Calculated properties

With r2SCAN meta-GGA, we obtain for the (001) surface of Ti4NbN5 in I4/m a molecular NH₃ adsorption energy (DFT, r2SCAN) of -0.83 eV.

With r2SCAN meta-GGA, we obtain for the BaAuZn₂Ge(103) surface in I4mm a molecular NH₃ adsorption energy (DFT, r2SCAN) of -0.62 eV.

With r2SCAN meta-GGA, we obtain for the Zr₃O(112̄1) surface in P6₃22 a molecular NH₃ adsorption energy (DFT, r2SCAN) of -1.19 eV.

With r2SCAN meta-GGA, we obtain for the Er₅GeS₄(310) surface in I4/m a molecular NH₃ adsorption energy (DFT, r2SCAN) of -0.96 eV.